[r2SCAN] CoIr2La6 (No. 14): volume = 30 Å³ per atom